With DFT-r2SCAN, we obtain for MgSr2Sb2 (space group Cmc21, no. 36) (uniaxially strained by -0.8% along [001]) a volume of 34.2 Å³/atom.

Calculations on InTi3 (space group P4/mmm, no. 123) with DFT (LDA) yield a DOS near EF (about ±0.2 eV) of 1.639 states/eV per atom and a mean magnitude of the group velocity on the Fermi surface of 1.979 10⁵ m/s.

With DFT-r2SCAN, we obtain for PbSn2Si (space group I-42d, no. 122) (uniaxially strained by +2% along [110]) a volume of 32.6 Å³/atom.

Calculations on Zr2SnPtS8 (space group P3m1) with rVV10 yield an incompressibility of 42 GPa.

With HSEsol, we obtain for Y6LuScO2 (space group Fm-3m) a theoretical energy band gap of 0.00 eV.

With DFT-HSE06, we obtain for ordered Sn0.25Si0.75 (space group Cmcm, no. 63) (-2.25% equibiaxial strain in (100)) a DOS near EF (about ±0.2 eV) of 0.146 states/eV per atom.

With DFT-r2SCAN, we obtain for PtPdCu2 (space group Fm-3m) an E_f of -0.13 eV per atom.

With DFT-PBEsol, we obtain for NiCoScB2 (space group I-4m2, no. 119) an incompressibility of 224 GPa.

Calculations on Pd2SrRaO6 (space group P3m1, no. 156) with DFT-HSE06 yield a volume of 15.1 Å³/atom.

With DFT-HSE06, we obtain for Sn6S5Se (space group P-3m1, no. 164) (at the lattice parameters of Pb6S5Se) a lowest Γ-point phonon frequency excluding acoustic modes (imaginary reported as negative) of -110.5 cm-1.

Calculations on InAl3P2Sb2 (space group Cm) (+2% biaxial strain in the (001) plane, other dimensions held) with GW (G0W0@r2SCAN) yield a theoretical energy band gap of 1.70 eV.

Calculations on In3Ga2Al2P7 (space group I-4m2) with PET-MAD-S 1.6+D3(BJ) (machine-learned potential) yield a lowest Γ-point phonon frequency excluding acoustic modes (imaginary reported as negative) of 49.69 cm-1, an average lattice thermal conductivity at 300 K of 26.49 W/m-K, a κL (⊥ c, 300 K) of 32.16 W/m-K and an average lattice thermal conductivity of the isotopically pure crystal at 300 K of 26.82 W/m-K.

With HISS+SOC, we obtain for CuNiLa2Ge2 (space group P-6m2, no. 187) a DOS near EF (about ±0.2 eV) of 0.324 states/eV per atom.

Calculations on Sn2AuCu2Ag (space group I4mm, no. 107) with PBEsol+D3 yield a theoretical energy band gap of 0.00 eV.

With HSEsol, we obtain for Sn2Si3C4Ge (space group R3m) a DOS near EF (about ±0.2 eV) of 0.084 states/eV per atom.

Calculations on Sn2Si3C3 (space group Pm, no. 6) with DFT-PBEsol (remark: without LO-TO splitting) yield an ω_max(Γ) of 1023 cm-1.

With DFT-PBEsol, we obtain for ordered Ga0.5Al0.5N (space group P-4m2, no. 115) (under 7.5 GPa pressure) (remark: without LO-TO splitting) an ω_max(Γ) of 798 cm-1.

Calculations on VTlK2Se4 (space group I-42m, no. 121) with DFT-HSE06 yield a theoretical direct band gap of 2.211 eV.

Calculations on HgW8 (space group I4/mmm, no. 139) (ε = +3.6% along [001], all other strain components zero) with SG4 yield a DOS near EF (about ±0.2 eV) of 0.769 states/eV per atom, an E_strain of 27.60 meV/atom and a uniaxial stress (+ tensile, − compressive) of 14.73 GPa.

With PET-OMat-S (machine-learned potential), we obtain for CrTaC (space group P3m1, no. 156) (remark: without LO-TO splitting) an ω_max(Γ) of 642 cm-1.

With MACE-MPA-0 (machine-learned potential), we obtain for Mn2ZrO6 (space group P-31m, no. 162) (under 5 GPa pressure) (remark: not the ground state) a volume of 10.7 Å³/atom.

With DFT-PBEsol, we obtain for ScGe2NbO8 (space group I-4, no. 82) a theoretical energy band gap of 2.96 eV.

Calculations on Cd2MgS2Te (space group P3m1) with DFT (LDA) (remark: doubtful: the gap is so narrow that the bands may be crossed or inverted) yield a theoretical energy band gap of 0.09 eV.

With r2SCAN+rVV10, we obtain for In2SrI4 (space group C2/m, no. 12) (-2.4% biaxial strain in (010), no Poisson relaxation) (remark: without LO-TO splitting) an ω_max(Γ) of 142 cm-1.

With DFT-PBEsol, we obtain for BeRbK3P2 (space group R3m, no. 160) a volume of 32.2 Å³/atom.

Calculations on W2VHf (space group F-43m, no. 216) with DFT-PBEsol yield an elastic modulus C44 of 66.15 GPa, a direction-averaged Drude plasma frequency of 7.491 eV, a mean ρ0 × λ over crystal directions of 5.042 10⁻¹⁶ Ω m², a VRH Poisson's ratio of 0.351, a vL (polycrystal) of 4.548 km/s and a transverse acoustic velocity vT in polycrystalline form of 2.181 km/s.

Calculations on delafossite LaCuO2 (space group R-3m) (+1.2% biaxial strain in the (0001) plane) with DD-r2SCANH yield a theoretical energy band gap of 4.53 eV.

Calculations on CoO (space group Cmc21) with DFT-r2SCAN (remark: doubtful: it relaxed to a cell whose proportions differ from the given one's by over 8%) yield a maximum local spin moment of 2.398 μB. In the lab, CoO (NaCl type) shows an ordered moment of 3.8 μB (for Co, low temperature, type 2 structure, moment 11.5 deg from [001], neutron diffraction).

With DFT-HSE06, we obtain for La3Au3Bi2SbH3 (space group R3) an E_f of -0.76 eV per atom.

Calculations on K2Rb3CsAs2 (space group P3m1, no. 156) (under 2 GPa pressure) with BEEF-vdW yield a volume of 39.2 Å³/atom.

Calculations on InRbO2 (space group R-3m, no. 166) with DFT-PBEsol (remark: doubtful) yield an orientationally averaged effective hole mass (harmonic average) of 1.291 mₑ.

Calculations on LiSi2P3 (space group Imm2) (+0.75% shear strain between [001] and [100]) with PBEsol+D3(BJ) yield an E_strain of -0.086 meV/atom and a stress in shear of 0.104 GPa.